Within DD-PBE0 on HSE06 geometries, a vacancy on the nitrogen sublattice paired with magnesium on the gallium site (V_N–Mg_Ga) in wurtzite GaN (space group P63mc) (charge +1, spin 1/2, about Cs symmetry, nucleus: Ga with 4 N at 1.93 to 2.00 Å, 5.29 Å from the atom with the most spin, mean of 2 alike) (remark: this charge is never the stable one; rough, as it's sensitive to the k-mesh; the isotropic part lacks core polarization) is found to have a ⁶⁹Ga isotropic hyperfine coupling of 17.6 MHz and a ⁶⁹Ga anisotropic hyperfine parameter b (A∥ = a + 2b) of 1.61 MHz.